Calculated properties

The band of the symmetric C-H stretch of CH3 bonded to Si (3 modes per cell) at the reacting site after the step O-H* + SiMe3(NMe2) → O-SiMe3* + HNMe2 on hydroxylated m-HfO2(-111) (2.3 terminal OH and 2.3 μ-OH per nm²) (in-plane cell area of 1.3 nm²) was studied in rev-vdW-DF2 (remark: such values missed their lab check in r2SCAN+rVV10; the product may have lower forms), where its intensity-weighted mean harmonic frequency equals 2927 1/cm.
The H_i–Ca_Al pair in sapphire (aluminum oxide) (charge 0, C1 symmetry, local vibrational mode: the 2nd highest of 2, a bend or wag of H across its bond to O) was studied in RPBE at r2SCAN's lattice, where its harm. freq. equals 1186 1/cm.
The band of the Si-O stretch of OH bonded to Si (mixed with the motion of the slab's own bonds; the lower in wavenumber of 2 such; one mode per cell) at the reacting site before the step O-H* + Si2Cl6 → O-Si(SiCl3)Cl2* + HCl (SiCl3 = trichlorosilyl) on a-SiO2 with 4.1 surface OH sites per nm² (in-plane cell area of 1.5 nm²) was studied in r2SCAN+rVV10 (remark: such values missed their lab check in r2SCAN+rVV10; one small patch, and a learned potential made the glass; less sure, as it couples to atoms that were held), where its harm. freq. equals 924 1/cm and its harmonic frequency with H replaced by D equals 907 1/cm.
The H_i–Pd_Si pair in diamond cubic silicon (charge +1, Cs symmetry, local vibrational mode: the highest of 2, mainly a stretch of Pd-H) was studied in r²SCAN, where its harm. freq. equals 1550 1/cm, its harmonic wavenumber for a supercell of 64 lattice sites with single-k-point sampling equals 1487 1/cm and its wavenumber ν̃ in the harmonic approximation for ²H on the defect's H site equals 1101 1/cm.
The band of the up-and-down vibration of H bonded to three Ru (2 modes per cell) at the reacting site after the step H2 → H* + H* (H2 dissociates at a bond to H) on clean (0001) surface of ruthenium (in-plane cell area of 1.0 nm²) was studied in r2SCAN+rVV10 (remark: such values missed their lab check in r2SCAN+rVV10; the product may have lower forms), where its intensity-weighted mean harmonic frequency equals 1120 1/cm and its harmonic frequency with H replaced by D equals 792 1/cm.
Within ωB97X-D3(BJ), gaseous RuFCl⁻ (quartet, anion of: chlorofluororuthenium) is found to have an ω_1 (harmonic, 4 modes in ascending order) of 104 1/cm, an ω_2 (harmonic, 4 modes in ascending order) of 105 1/cm, an ω_3 (harmonic, 4 modes in ascending order) of 320 1/cm and an ω_4 (harmonic, 4 modes in ascending order) of 503 1/cm.
Within rev-vdW-DF2, the band of the N-C stretch of CH3 bonded to N (mixed with the skeletal bend at Hf bonded to Ge and three N; N-C stretch of CH2 bonded to C and N; the higher in wavenumber of 2 such; one mode per cell) at the reacting site after the step Ge-H* + Hf(NEtMe)4 → Ge-Hf(NEtMe)3* + HNEtMe on (2×1)-reconstructed Ge(100) surface with each dimer atom capped by a single H (in-plane cell area of 1.3 nm²) (remark: the product may have lower forms) is found to have a harm. freq. of 1118 1/cm.
Within r²SCAN, the H_i–V_Zr pair in HZO (No. 7) (polar orthorhombic phase, Hf and Zr in alternate (001) planes, charge -3, C1 symmetry, local vibrational mode: the 2nd highest of 2, a bend or wag of H across its bond to O) is found to have a harm. freq. of 853 1/cm and a harmonic wavenumber after ¹⁶O → ¹⁸O isotopic substitution of one oxygen atom 0.97 Å from the defect's hydrogen of 848 1/cm.
Within HSE06 at r2SCAN's lattice, interstitial N in wurtzite GaN (P63mc) (charge -1, Cs symmetry, local vibrational mode: the 3rd highest of 5) is found to have a harm. freq. of 868 1/cm.
Within PBEsol at r2SCAN's lattice, B on Si's site next to interstitial H in HfSiO4 (I41/amd) (charge 0, C1 symmetry, local vibrational mode: the highest of 4, mainly a stretch of O-H) is found to have a harm. freq. of 3407 1/cm.
Within PBEsol, the band of the antisymmetric Mo-F stretch of F bonded to Mo (mixed with the torsion of NH2 bonded to Si; the lower in wavenumber of 2 such; one mode per cell) at the reacting site after the step N-MoF5* + NH3 → N-MoF4(NH2)* + HF (earlier: MoF6 binds at N-H and loses F as HF; one surface proton had also moved) on β-Si3N4(0001) with 6.0 NH2 and 6.0 NH per nm² (1.5 nm² cell) (remark: such values missed their lab check in r2SCAN+rVV10; the product may have lower forms; less sure, as it couples to atoms that were held) is found to have a harm. freq. of 464 1/cm.
The H_i–Li_Zn pair in IGZO (No. 10) (Ga and Zn ordered in rows, charge 0, C1 symmetry, local vibrational mode: the highest of 3, mainly a stretch of O-H) was studied in RPBE at r2SCAN's lattice (remark: rough, as the stretch pulls hard on its neighbours), where its harm. freq. equals 2837 1/cm.